Simulation summary

Crystal & Symmetry & Method & Result \\
\hline
La$_{2}$ZnInSe$_{5}$ & Cmc2$_{1}$, orthorhombic & r2SCAN+rVV10 & band centre from the Fermi level (filled shells, In 5s) -4.65 eV; electrons per atom (filled shells, In 5p) 1.4; electrons per atom (filled shells, Se 4p) 4.6; band centre from the Fermi level (filled shells, Se 4p) -3.50 eV \\
Y$_{4}$GeBiTe$_{2}$ & P2/m, monoclinic & r2SCAN+rVV10 & band centre from the Fermi level (filled shells, Te 5p) -4.12 eV \\
La$_{4}$Te$_{7}$ & P-42m, tetragonal & r2SCAN+rVV10 & band centre from the Fermi level (filled shells, Te 5p) -2.96 eV \\
Hf$_{2}$GaAs$_{3}$ & P-4m2, tetragonal & DFT-r2SCAN & band centre from the Fermi level (filled shells, As 4s) -11.05 eV; electrons per atom (filled shells, As 4p) 3.6; band centre from the Fermi level (filled shells, As 4p) -3.16 eV \\
CsAgCmSe$_{3}$ & Cmcm, orthorhombic & r2SCAN+rVV10 & band centre from the Fermi level (filled shells, Cm 5f) -2.55 eV; electrons per atom (filled shells, Se 4p) 4.7; band centre from the Fermi level (filled shells, Se 4p) -1.79 eV \\
Ba$_{2}$LaGeSe$_{5}$ & Cmc2$_{1}$, orthorhombic & r2SCAN+rVV10 & band centre from the Fermi level (filled shells, Ge 4s) -8.80 eV; electrons per atom (filled shells, Ge 4p) 2.2; electrons per atom (filled shells, Se 4p) 4.9; band centre from the Fermi level (filled shells, Se 4p) -2.77 eV \\
Bi$_{2}$CrS$_{4}$ & C2/m, monoclinic & DFT-r2SCAN & band centre from the Fermi level (filled shells, S 3p) -4.05 eV \\
Ag5Ge2Te7 & C2 & r2SCAN+rVV10 & band centre from the Fermi level (filled shells, Te 5s) -11.26 eV; electrons per atom (filled shells, Te 5p) 4.4; band centre from the Fermi level (filled shells, Te 5p) -2.69 eV \\
Hf$_{2}$CTe & P6$_{3}$/mmc, hexagonal & DFT-r2SCAN & band centre from the Fermi level (filled shells, Te 5p) -4.48 eV \\
Y$_{6}$GeP$_{2}$Se$_{3}$ & C2/m, monoclinic & DFT-r2SCAN & band centre from the Fermi level (filled shells, P 3p) -3.33 eV; electrons per atom (filled shells, Se 4p) 4.7; band centre from the Fermi level (filled shells, Se 4p) -4.65 eV \\
ZnGaCr$_{4}$S$_{8}$ & F-43m, cubic & DFT-r2SCAN & band centre from the Fermi level (filled shells, Cr 3d) -3.54 eV; electrons per atom (filled shells, S 3p) 4.7; band centre from the Fermi level (filled shells, S 3p) -4.69 eV \\
Y6CTe3S2 & C2/m & DFT-r2SCAN & band centre from the Fermi level (filled shells, Te 5p) -3.85 eV; electrons per atom (filled shells, S 3p) 4.6; band centre from the Fermi level (filled shells, S 3p) -5.36 eV \\
Ba$_{2}$MnZrS$_{6}$ & P2$_{1}$/c, monoclinic & DFT-r2SCAN & band centre from the Fermi level (filled shells, S 3p) -2.16 eV \\
Ag$_{2}$InSe$_{3}$ & Fdd2, orthorhombic & r2SCAN+rVV10 & band centre from the Fermi level (filled shells, Se 4p) -2.67 eV \\
CaSn$_{2}$As$_{2}$ & R-3m, rhombohedral & r2SCAN+rVV10 & band centre from the Fermi level (filled shells, As 4p) -3.59 eV \\
LaNiAs & I4$_{1}$md, tetragonal & DFT-r2SCAN & band centre from the Fermi level (filled shells, As 4s) -11.18 eV; electrons per atom (filled shells, As 4p) 3.8; band centre from the Fermi level (filled shells, As 4p) -3.37 eV \\